DFT results

| formula | symmetry | case | theory | remark | result |
|---|---|---|---|---|---|
| RbCl | Pm-3m | +3.6% uniaxial strain along [110] | RPBE | - | elastic strain energy 1.246 meV per atom; uniaxial stress (tension positive) 0.312 GPa |
| Pu2C3-type lanthanum sesquicarbide | - | (001) plane strained biaxially by +1.6% | PET-MAD-S 1.6 (machine-learned potential) | - | elastic strain energy 4.808 meV per atom; mean in-plane stress σ∥ (positive = tensile) 2.774 GPa |
| In2CS | #156 | (0001) plane strained biaxially by +2% | DFT-PBE | - | elastic strain energy 8.093 meV per atom; mean in-plane stress σ∥ (positive = tensile) 3.007 GPa |
| Cu2Co3 | #156 | (0001) plane strained biaxially by -1% | MEAM (force field) | - | elastic strain energy 2.379 meV per atom; mean in-plane stress σ∥ (positive = tensile) -3.408 GPa |
| orthorhombic barium hydride | - | +2.4% [100] uniaxial strain, lateral dimensions fixed | DFT-PBEsol | - | elastic strain energy 1.066 meV per atom; uniaxial stress (tension positive) 1.023 GPa |
| GeSi3 | C2 | -4.5% biaxial strain in the (001) plane | MACE-MPA-0 (machine-learned potential) | - | elastic strain energy 33.35 meV per atom; mean in-plane stress σ∥ (positive = tensile) -5.370 GPa |
| ZrHf2Se6 | #164 | (0001) plane strained biaxially by +2.4% | PET-OMat-S+D3(BJ) (machine-learned potential) | - | elastic strain energy 11.54 meV per atom; mean in-plane stress σ∥ (positive = tensile) 3.041 GPa |
| Ba2TiSnO6 | Amm2 | +1.6% uniaxial strain along [001] | PBEsol+U | - | elastic strain energy 2.186 meV per atom; uniaxial stress (tension positive) 3.175 GPa |
| GaInN2 | #31 | +1% [010] uniaxial strain | GFN1-xTB (tight binding) | - | elastic strain energy 0.527 meV per atom; uniaxial stress (tension positive) 1.110 GPa |
| TaIrAl2 | I-4m2 | +2.4% uniaxial strain along [110] | DFT-PBE | doubtful: it includes the strain energy of another functional's geometry | elastic strain energy 2.061 meV per atom |
| Sn5Si3 | #8 | +1.5% [010]/[001] shear strain | DFT-PBEsol | - | elastic strain energy 0.605 meV per atom; shearing stress (τ) 0.461 GPa |
| CsSrBr3 (cesium strontium bromide) | #62 | (001) plane strained biaxially by +1% | SevenNet-0 (machine-learned potential) | - | elastic strain energy 0.549 meV per atom; mean in-plane stress σ∥ (positive = tensile) 0.210 GPa |